compound & symmetry & method & remark & formation energy [eV/atom] \\
\hline
Mn2MoB4 & Immm & PBEsol & - & -0.51 \\
OsAc2NaSe6 & Fm-3m & PBEsol & - & -0.88 \\
MoW5Ta6 & Immm & r²SCAN+rVV10 & - & -0.12 \\
Bi2CuK4Rb & R-3m & PET-MAD-S 1.6 (machine-learned potential) & - & -0.43 \\
MgPbS2 & I-42d & SCAN & doubtful: it includes the strain energy of another functional's geometry & -1.00 \\
Ta2ZrSiC4 & R3m & LAK & doubtful: it includes the strain energy of another functional's geometry & -0.31 \\
Mg2Hg2S3Te & Pmmm & r2SCAN & - & -0.69 \\
MgNa2Br2Cl2 & I4/mmm & r²SCAN+SOC & - & -1.91 \\